Calculated properties

Calculations on a substitutional Co impurity at the Ni site (10-fold site) in PtPd3Ni4Si8 (space group Pm) (1 out of 8) with r2SCAN yield an a-axis length of 5.368 Å, a lattice parameter b of 6.740 Å, a lattice constant c of 5.886 Å, an avg. dopant–NN distance (10 neighbors) of 2.508 Å and an atomic volume change ΔΩ/Ω0 of -0.301 %.
With r2SCAN, we obtain for Sr3LaIn4 (space group P4/mmm) an a-axis length of 4.000 Å, a lattice constant c of 16.39 Å, a crystallographic density Dx of 5.453 g/cm^3, a mean distance to the closest neighbouring atom of 3.478 Å and an average distance between Sr and its 8 nearest neighbours of 3.514 Å.
With r2SCAN, we obtain for WPt3 (space group P63/mmc) an a-axis length of 5.526 Å, a lattice constant c of 4.621 Å, a crystallographic density Dx of 20.90 g/cm^3, a mean distance to the closest neighbouring atom of 2.700 Å and a smallest interatomic separation of 2.679 Å.
Calculations on a substitutional Ru impurity at the Co site in Fe2CoGa (space group P4/mmm) (1 out of 8) with PBEsol yield an a-axis length of 3.540 Å, a lattice constant c of 3.717 Å, an avg. dopant–NN distance (12 neighbors) of 2.586 Å and an atomic volume change ΔΩ/Ω0 of 1.248 %.
Calculations on Br substituting for Se in Mg4SeTe3 (space group R3m) (1 in 4) with r2SCAN yield an a-axis length of 4.515 Å, a lattice constant c of 43.81 Å, an avg. dopant–NN distance (4 neighbors) of 2.860 Å and an atomic volume change ΔΩ/Ω0 of 1.570 %.
With r2SCAN, we obtain for a substitutional O impurity at the N site (next to 2 Hf and 4 Zr) in Hf2Zr2N3 (space group P-1) (1 out of 12) an a-axis length of 3.248 Å, a lattice parameter b of 5.533 Å, a lattice constant c of 5.630 Å, an avg. dopant–NN distance (6 neighbors) of 2.322 Å and an atomic volume change ΔΩ/Ω0 of -0.071 %.
Calculations on a substitutional Se impurity at the S site (next to 1 Ag, 2 Y and 1 Zr) in YAgZrS4 (space group Imma) (1 out of 16) with r2SCAN yield an a-axis length of 7.633 Å, a lattice parameter b of 7.924 Å, a lattice constant c of 11.04 Å, an avg. dopant–NN distance (4 neighbors) of 2.736 Å and an atomic volume change ΔΩ/Ω0 of 0.761 %.
With r2SCAN, we obtain for a substitutional Ge impurity at the Te site in chalcopyrite CuGaTe2 (1 out of 16) an a-axis length of 5.994 Å, a lattice constant c of 12.01 Å, an avg. dopant–NN distance (4 neighbors) of 2.431 Å and an atomic volume change ΔΩ/Ω0 of -1.355 %.
Calculations on Ge7SSe2Te4 (space group Cm) with r2SCAN yield an a-axis length of 7.713 Å, a lattice parameter b of 4.070 Å and a lattice constant c of 23.42 Å.
Calculations on a substitutional Be impurity at the Ag site in chalcopyrite AgInSe2 (space group I-42d) (1 out of 8) with r2SCAN yield an a-axis length of 6.072 Å, a lattice constant c of 11.93 Å, an avg. dopant–NN distance (4 neighbors) of 2.296 Å and an atomic volume change ΔΩ/Ω0 of -2.028 %.
Calculations on ScHfTaO6 (space group P42nm) with HSE06 yield an a-axis length of 4.786 Å, a lattice constant c of 9.478 Å, a crystallographic density Dx of 7.655 g/cm^3, a mean distance to the closest neighbouring atom of 2.010 Å and a smallest interatomic separation of 1.982 Å.
With r2SCAN, we obtain for Si12Ge11S (space group P3m1) an a-axis length of 7.848 Å and a lattice constant c of 9.617 Å.